Simulation summary

Q: What does PBEsol ΔSCF on r2SCAN+rVV10 geometries give for a C atom (in C4H10AlO; bonded to 3 H and C, and to Cu of the surface) of reacted AlMe2(OiPr) (split into C4H10AlO (on Cu and O) and CH3 (on O)) on Cu2O(111) (clean surface) (coverage 0.81 per nm²) (remark: not checked against measurements; another termination may be more stable; the surface is metastable, as it has a lower form; includes a rearrangement of the slab; other products may be lower)?
A: The core-level C 1s binding-energy shift (relative to C bonded to 3 H and C in gaseous AlMe2(OiPr)) is -0.04 eV.

Q: What does HSE06 give for F_O in amorphous Ga-Zn oxide (Ga:Zn = 1:5) (mean over 4 sites with 1 Ga + 3 Zn around the replaced O) (remark: a learned potential made the glass; not checked against measurements)?
A: The Fermi level, counted upwards from the conduction band minimum, at which the ion takes two electrons and parts into a neutral O vacancy and a distant ion (charge +1) is 0.27 eV.

Task: estimate the r2SCAN ΔSCF on r2SCAN+rVV10 geometries result for a Si atom (in ClH2Si; bonded to 2 H and Cl, and to 3 Ta of the surface) of the adsorbed product of the step SiH2Cl2 → SiH2Cl* + Cl* on bare (110)-oriented tantalum surface (coverage 0.81 per nm²) (remark: its lab check passed, but had no case like this; the product may have lower forms).
Answer: core-level Si 2p3/2 binding energy (from the Fermi level, calibrated to one measured line) 100.08 eV

Task: estimate the binary-encounter-Bethe (BEB) theory on G0W0 levels//ωB97X-D3(BJ) result for gaseous Au(N2) (name: (dinitrogen)gold) (remark: not checked against measurements).
Answer: electron-impact ionization rate coefficient (Maxwellian electrons, kT = 2 eV) 3.9e-16 m³/s, electron-impact ionization rate coefficient (Maxwellian electrons, kT = 3 eV) 2.8e-15 m³/s, electron-impact ionization rate coefficient (Maxwellian electrons, kT = 5 eV) 1.6e-14 m³/s and electron-impact ionization rate coefficient (Maxwellian electrons, kT = 10 eV) 7.5e-14 m³/s

Task: estimate the rev-vdW-DF2 result for the band of the N-C stretch of CH3 bonded to N (mixed with the C-C stretch of CH3 bonded to C; the 3rd highest in wavenumber of 3 such; 2 modes per cell) at the reacting site after the step N-H* + Hf(NEtMe)4 → N-Hf(NEtMe)3* + HNEtMe on β-Si3N4(0001) with 6.0 NH2 and 6.0 NH per nm² (1.5 nm² cell) (remark: not checked against measurements; the product may have lower forms).
Answer: infrared intensity (per cell, field normal to the surface) 3.1 km/mol

Q: What does HSE06 + transition-state theory with r2SCAN prefactors give for oxygen vacancy in amorphous In–Zn–O (In:Zn = 1:2) (mean over samples) (remark: a learned potential made the glass; not checked against measurements)?
A: The log10 of the defect's diffusivity in cm²/s (charge +2, at 100 °C) is -17.9 and the log10 of the defect's diffusivity in cm²/s (charge +2, at 200 °C) is -14.4.

Task: estimate the HSE06 ΔSCF on r2SCAN geometries result for a Ga atom (neighbours O at 1.79, 1.80, 1.89 and 1.91 Å; nearest metal In at 2.80 Å; 2.71 Å from the defect) at an O vacancy (charge +2; the missing O was bonded to 3 Ga; nearest metals Ga at 2.4 Å, Ga at 2.7 Å, Ga at 2.9 Å, Ga at 3.3 Å and Ga at 3.5 Å) in non-crystalline In–Ga–Zn oxide with [In]:[Ga]:[Zn] = 1:4:1 (remark: not checked against measurements; a learned potential made the glass; without the cell's charged background, about 0.2 eV higher per unit of positive charge).
Answer: core-level Ga 2p binding-energy shift (relative to its element's mean in the defect-free film) 0.43 eV

Q: What does r2SCAN give for a vacancy of O next to interstitial H in HfZrO4 [Pc] (on the O site with 2 Hf + 2 Zr neighbours at a mean 2.19 Å, net spin 0 μB at charge -1 and 1 μB at charge -2, in a metastable form at charge -2) (remark: one charge would lose its carrier to a band)?
A: The mass-weighted displacement ΔQ between the charge states (-1/-2) is 2.31 amu^½ Å and the largest displacement of an atom between the charge states (-1/-2) is 0.32 Å.

Q: What does r2SCAN ΔSCF on r2SCAN+rVV10 geometries give for an N atom (in C4H11N2Zr; bonded to 2 C and Zr, and to Zr of the surface) of the adsorbed product of the step O-Zr(NMe2)3* → O-Zr(NMe2)(NMeCH2)* + HNMe2 (earlier: Zr(NMe2)4 binds at O-H and loses NMe2 as HNMe2) on hydroxylated monoclinic ZrO2 (-111) facet with 4.5 μ-OH groups per nm² (coverage 0.75 per nm²) (remark: not checked against measurements; the product may have lower forms)?
A: The core-level N 1s binding-energy shift (relative to N bonded to 2 C and Zr in gaseous Zr(NMe2)4) is -0.23 eV, the initial-state part of the N 1s shift (relative to N bonded to 2 C and Zr in gaseous Zr(NMe2)4) is 0.79 eV and the final-state (screening) part of the N 1s shift (relative to N bonded to 2 C and Zr in gaseous Zr(NMe2)4) is -1.02 eV.

Q: What does one-shot HSE06 on r2SCAN+rVV10 orbitals and geometries give for an M-phase (P21/c) Hf0.5Zr0.5O2 (-111) film with 6 layers of metal ions and vacuum on both sides (Hf and Zr in alternate planes, bare, doped with 2 Sm for Hf and 1 O vacancy per 44 Å² cell, dopants in the outermost cation layer) (remark: not checked against measurements)?
A: The solution energy (taking up bixbyite Sm2O3 and giving off monoclinic HfO2) is -0.446 eV per Sm.

Task: estimate the r2SCAN+rVV10 result for the band of the twist of GeH2 bonded to two Ge (one mode per cell) at the reacting site after the step Ge2H6(g) → Ge2H5* + H* (at neighbouring atoms of two dimers in one row (bare Si and bare Ge)) on clean Si(001)-2×1 (2.4 nm² cell) (remark: the product may have lower forms).
Answer: share of the named motion in the band 74 %

Task: estimate the r2SCAN+rVV10 result for a shorted capacitor of tetragonal (P4mm) PbZr0.5Ti0.5O3 (001) between Ir-ended IrAl(001) electrodes (16 cation planes thick, ending in (Zr,Ti)O2 below and PbO above, ordered alloy, CsCl-type IrAl strained to fit the film, abrupt single-domain model, polarized away from the top interface) (remark: not checked against measurements; the electrode is strained by up to 5.7%; carriers spilled into the film in r2SCAN+rVV10, so barriers and fields reflect a pinned band edge, not the interface).
Answer: out-of-plane zero-field polarization of the structure in the film's middle 72.2 μC/cm² and electric displacement field in the film's middle 69.6 μC/cm²

Q: What does RPBE//r2SCAN+rVV10 give for the reaction Cu(tfac)* + Cl* + Htfac(g) → Cu(tfac)2* + HCl(g) (tfac = trifluoroacetylacetonate) at a top Cu atom (originally bonded to 4 Cl) on CuCl2(001) surface (1.67 nm² cell) (remark: not checked against measurements; a lower magnetic state may exist; a state is an ion pair, not a neutral adsorbed molecule; its electronic state is in doubt)?
A: The reaction energy of the ligand's uptake is 0.66 eV.

Task: estimate the transition-state theory on r2SCAN+rVV10 result for the etch step (*Ge)Si(OH)3 + HCl(g) → *GeH + SiCl(OH)3(g) (HCl breaking the last Si-Ge back bond) on Ge(111), with one H on each top Ge atom (1.25 nm² cell) (remark: this method missed its lab check on barriers).
Answer: log10 of the rate of crossing the barrier in s⁻¹ (from the gas at 1 Torr, per free site, 25 °C) -11.0, log10 of the rate of crossing the barrier in s⁻¹ (from the gas at 1 Torr, per free site, 250 °C) -5.6, log10 of the rate of crossing the barrier in s⁻¹ (from the gas at 1 Torr, per free site, 600 °C) -2.7, log10 of the rate constant of crossing the barrier in s⁻¹ (from the adsorbed state, 25 °C) -6.5, log10 of the rate constant of crossing the barrier in s⁻¹ (from the adsorbed state, 250 °C) 1.3 and log10 of the rate constant of crossing the barrier in s⁻¹ (from the adsorbed state, 600 °C) 5.4

Q: What does HSE06 on r2SCAN geometries give for a Zn atom (bonded to 4 O; 3.49 Å from the defect) at an O vacancy (charge +2; the missing O was bonded to 2 In and 1 Zn; nearest metals In at 2.4 Å, Zn at 2.6 Å, In at 2.8 Å, In at 3.0 Å and In at 3.1 Å) in amorphous In-Zn-O with In:Zn = 2:1 (remark: such values missed their lab check; a learned potential made the glass)?
A: The quadrupole coupling C_Q of ⁶⁷Zn is 24.9 MHz.

Task: estimate the PBEsol on rescaled r2SCAN geometries result for a freestanding [0001]-oriented nanowire, 0.61 nm in diameter, of Cu2Al3 [P-3m1] (10 atoms per repeat, as Al6Cu4, 300 K, current along the wire) (remark: not checked against measurements; partly reconstructed from the ideal cut; gapped, so only thermal carriers conduct and the value is very unsure).
Answer: ballistic conductance 0.0508 G₀, ballistic conductance per cross-sectional area 0.0135 ×10¹⁵ S/m², ratio to the bulk's ballistic conductance per area 0.0236 and ratio to the bulk's conductivity (at the same constant relaxation time) 0.0078